First-principles data

compound  symmetry  case  theory  remark  net μ$_{spin}$ per cell [μB]  largest local spin magnetic moment μ$_{spin}$ [μB]
monoclinic MgCdZn$_2$O$_4$  P2/m  $\mathrm{Ag_{Cd}}$, 1/4 substitution  DFT (PBEsol)  doubtful  0.314  0.093